First-principles data

Compound	Case	Functional	Remark	Result
Ir(111), with a quarter layer of O in fcc hollows (2×2)	surface Ir atom (bonded to 9 Ir, and to Ir of the adsorbate; 1.2 Å below the adsorbate-free surface's top heavy atom; one of 3 alike) beside intact adsorbed (1,3-cyclohexadiene)(methylcyclopentadienyl)iridium, coverage 0.98 per nm²	PBEsol ΔSCF on r2SCAN+rVV10 geometries	its lab check passed, but had no case like this; partly dissociated, with a bond stretched by over 18%; a bond of the surface opens	Ir 4f7/2 binding energy (referenced to the Fermi level, calibrated to one measured line) 60.53 eV; ΔBE(Ir 4f7/2) vs. the substrate peak -0.28 eV
clean Cu(111)	Ir atom (bonded to 5 C, and to 4 Cu of the surface) of intact adsorbed (1,3-cyclohexadiene)(methylcyclopentadienyl)iridium, at a coverage of 0.67/nm²	RPBE ΔSCF on r2SCAN+rVV10 geometries	its lab check passed, but had no case like this; partly dissociated, with a bond stretched by over 18%; its calibration, in a metal, may not carry over; less sure for a transition metal in a compound	Ir 4f7/2 binding energy (referenced to the Fermi level, calibrated to one measured line) 60.60 eV